Calculated properties

Calculations on the recoil ejection of F from the surface of initially bare Ge(100), with buckled dimers (p(2×2)), then modified (added HF: 3.1 per nm²) (kick along the outward normal to the F atom, which has 1 F-Ge bond to the surface and is outermost, 1.28 nm² cell at 0 K, one trajectory after a recoil of 5.242 eV) with r2SCAN molecular dynamics yield a maximum force opposing ejection of the F atom of 3.20 eV/Å, an upward displacement of the F atom at maximum force of 0.53 Å, an off-normal flight angle at the point of F escape of 18 deg, a surface-parallel component of the F kinetic energy at escape of 0.08 eV, a kinetic energy in the slab upon escape of the fluorine atom of 0.11 eV and a maximum displacement magnitude among slab atoms when the F recoil has just cleared the surface of 0.33 Å.